## LaPdPb (P-62m, #189), r2SCAN-relaxed structure
r²SCAN + spin-orbit coupling + Boltzmann transport with a constant mean free path results
remark: the same calculation in r2SCAN missed its lab check; so anisotropic that a polycrystal's value can lie far from the mean
initial slope dρ_H/dB of the ordinary Hall resistivity for B ∥ a at 295 K (negative if electron-like): 3.12 ×10⁻¹⁰ m³/C
R_H (ordinary, B → 0, B ∥ c, T = 295 K, negative if electron-like): -22.3 ×10⁻¹⁰ m³/C
direction-averaged ordinary low-field Hall coefficient R_H at 295 K (negative for electrons): -5.37 ×10⁻¹⁰ m³/C